CaCuSb (space group P63/mmc, No. 194), bismuth substitutional on calcium (Bi_{Ca}), 1 in 8 by HSE → substitutional energy 3.60 eV
ordered In0.25Al0.75P (space group Pm, No. 6), silicon substitutional on aluminum (Si_{Al}) (site 2 of 3), 1 in 12 by PET-OMat-S (machine-learned potential) → substitutional energy 1.18 eV
orthorhombic BeSiN2 (space group Pna21), Re substituting for Si, 1 in 8 by SevenNet-l3i5 (machine-learned potential) → substitutional energy 5.11 eV
Zn2GeO4 (space group R-3, No. 148), aluminum substitutional on zinc (Al_{Zn}) (site 1 of 2), 1 in 12 by GGA-PBEsol (remark: doubtful) → substitutional energy -2.52 eV
CuH6N2Br (space group C2/c, No. 15), zinc substitutional on copper (Zn_{Cu}), 1 in 4 by r²SCAN+rVV10 → substitutional energy 1.27 eV
ordered CuGa0.5Al0.5Te2 (space group I-42m, No. 121), mercury substitutional on copper (Hg_{Cu}), 1 in 8 by GGA-PBEsol (remark: doubtful) → substitutional energy 0.46 eV
CaPtZnAl2 (space group I4mm, No. 107), magnesium substitutional on zinc (Mg_{Zn}), 1 in 9 by optPBE-vdW (remark: doubtful: it includes the strain energy of another functional's geometry) → substitutional energy 0.67 eV
Ca2YPt9 (space group C2/m), Sr substituting for Ca, 1 in 6 by HSE → substitutional energy 0.37 eV